Simulation summary

| compound | space group | case | functional | remark | threshold defect concentration (10% decrease in lattice thermal conductivity κ<sub>lat</sub>, 300 K) [cm^-3] | threshold defect concentration (50% decrease in lattice thermal conductivity κ<sub>lat</sub>, 300 K) [cm^-3] |
|---|---|---|---|---|---|---|
| 4H-silicon carbide | #186 | Ni interstitial, 4H, q = +1, S = 1/2, phonon–free-carrier scattering neglected, isotropic average | PBEsol (partly with r²SCAN force constants) + T-matrix and Boltzmann transport | the same calculation in r2SCAN missed its lab check on dopants that give free carriers; the defect's scattering is probably a little low; leaves out scattering by the defect's spin or reorientation; rough, as its electronic state depends on the k-points; sensitive to a small gap between the defect's levels | 1.7e+18 | 4.8e+19 |